Computed values

| formula | space group | method | result |
|---|---|---|---|
| monoclinic Eu3HSCl5 | Cm, monoclinic | r2SCAN+U, with Eu²⁺ and U = 5 eV | r2SCAN+U bandgap with 4f electrons treated as valence 3.23 eV |
| monoclinic La3BiSe3 | Cc, monoclinic | r2SCAN+rVV10 | cell volume per atom 28.5 Å3/atom |